Compound  Symmetry  Case  Functional  Remark  Formation energy [eV per atom]
Fe4ULiP4  Cmmm, no. 65  -  r2SCAN  -  -0.57
Ni2Fe3Mn  P4mm, no. 99  -  AM05  doubtful: it includes the strain energy of another functional's geometry  0.11
ZnNi3Co3Ru  Fmm2, no. 42  -  MACE-MPA-0 (machine-learned potential)  -  0.04
Pb4IrCo3Nb4  P-43m, no. 215  -  r2SCAN  -  -0.04
Sr6GeN2  C2/m, no. 12  -  r2SCAN+D3(BJ)  -  -0.61
Cd6K3Rb3AsP5  P31m, no. 157  -  PET-OMat-S (machine-learned potential)  -  -0.35
TiCa2GeO6  I4/m, no. 87  -  PBEsol  -  -2.83
Ga3Pt2La2Ge3  C2, no. 5  -  r2SCAN  -  -0.89
CaIrPtSi2  P4/nmm  -  PBEsol  -  -0.99
Zr2Ru3NiGe3  Amm2  -  r2SCAN  -  -0.53
ordered YSc0.5Al0.5N2  I-4, no. 82  -  PET-OMat-S (machine-learned potential)  -  -1.46
Zn2Pd11NiMo2  I4/mmm, no. 139  -  r2SCAN  -  -0.22
Zn3STeSe  Cc, no. 9  -  PET-MAD-S 1.6 (machine-learned potential)  -  -0.80
AgPtSc  P4/nmm, no. 129  -  rev-vdW-DF2  doubtful: it includes the strain energy of another functional's geometry  -0.73
Ga4Se3S  Cm  -  r2SCAN+D3(BJ)  -  -0.71
TaZr3Se8  R-3m, no. 166  -  rVV10  -  -1.14
ordered Pd3Te0.25Se0.25S0.5  Imm2, no. 44  -  HSE06  -  -0.36
Hf2SSe3  P21/m  -  LDA  doubtful: it includes the strain energy of another functional's geometry  -1.41
Ru2CoCuAl2  P4/mmm  -  r2SCAN+rVV10  -  -0.23
SnGe4C  I-4m2, no. 119  -  r2SCAN  -  0.51
Al2BP2As  P3m1, no. 156  -  r2SCAN  -  -0.40
Sr2Zn2In5Ga  Amm2  -  r2SCAN+SOC  -  -0.43
Mg2Hg4S2TeSe3  P1  -  r2SCAN  -  -0.62
InCuAg4  P3m1, no. 156  -  MACE-MPA-0 (machine-learned potential)  -  0.08
Ga2Cd4AgCuSe8  Pm, no. 6  -  PBEsol  -  -0.48
Mn2Zn2Sn2AgCuSe8  C2, no. 5  -  PBEsol  -  -0.32
Hf3ZrTa4Nb4  Cm  -  r2SCAN  -  0.06
MgAu2Pd3  Cmmm, no. 65  -  PET-OMat-S (machine-learned potential)  -  -0.37
PdMg3  P6_3/mmc, no. 194  -  HSE06  doubtful: it includes the strain energy of another functional's geometry  -0.47
Pt2RbS3  R-3m, no. 166  -  LAK  doubtful: it includes the strain energy of another functional's geometry  -0.90
MnCa2I6  P-31m, no. 162  two-dimensional (2D) nanosheet, 1 monolayer  r2SCAN+rVV10  -  -1.71
LaScHfPt2  I-4m2  -  vdW-DF3-opt1  -  -0.99